Calculated properties

| crystal | space group | case | method | remark | substitution energy [eV] |
|---|---|---|---|---|---|
| Nb3S4 | P63/m | nitrogen substituting for sulfur (6-fold site), site fraction 1/16 | BEEF-vdW | doubtful: it includes the strain energy of another functional's geometry | 1.31 |
| Ti5TaO12 | C2/m | nitrogen substituting for oxygen (site 2 of 5), site fraction 1/24 | HSE06 | - | 2.69 |
| Y2CS | P63/mmc | arsenic substituting for carbon, site fraction 1/8 | PET-MAD-S 1.6 (machine-learned potential) | - | -1.44 |
| Cr23C6 | Fm-3m | sulfur substituting for carbon, site fraction 1/6 | HSE06 | - | 0.55 |